An O atom (bonded to 3 In and 1 Ga; 2.77 Å from the defect) at an O vacancy holding one H (charge -1; as H on metal; the missing O was bonded to 2 In and 1 Ga; nearest metals Zn at 1.5 Å, In at 1.9 Å, Zn at 2.1 Å, Zn at 2.6 Å and Ga at 3.0 Å) in amorphous InGaZnO4 quenched at 270 K/ps was studied in LAK on r²SCAN geometries (remark: such values missed their lab check; a learned potential made the glass; metals trap two of the electrons, and in HSE06 such forms are almost never as stable as charge +1; includes a lasting rearrangement of the glass), where its C_Q(¹⁷O) equals -1.60 MHz.